First-principles data

crystal  case  functional  remark  ΔE_TS relative to the clean surface (gas-phase reference for both) [eV]
splitting of surface-bound N2H4 into surface-bound NH2NH and H on the ruthenium (0001) surface already carrying 1.3 ethylcyclopentadienyl ligands per square nanometer  1.59 nm² cell  rev-vdW-DF2  this method missed its lab check on clean surfaces' barriers; the clean surface's cell may differ in width  0.30
reaction MoF* → Mo* + F* on Mo(321) precovered with 5.4 F per nm²  1.11 nm² cell  optB88-vdW//rev-vdW-DF2  the same calculation in rev-vdW-DF2 missed its lab check on clean surfaces' barriers  0.92